{"compound": "trigonal Ce2HfO6", "space_group": "No. 164", "system": "-3% uniaxial deformation along [0001]", "method": "LDA", "remark": "doubtful", "conduction-band effective mass [m0]": 3.69}
{"compound": "orthorhombic YLuO3", "space_group": "No. 62", "system": "(100) in-plane biaxial strain of -1.5%", "method": "r2SCAN", "conduction-band effective mass [m0]": 1.47}
{"compound": "antifluorite dimagnesium carbide", "method": "optB88-vdW", "conduction-band effective mass [m0]": 0.26}
{"compound": "monoclinic ordered Mo0.75W0.25O3", "space_group": "No. 8", "system": "(001) in-plane biaxial strain of +3%", "method": "LDA", "remark": "doubtful", "conduction-band effective mass [m0]": 1.35}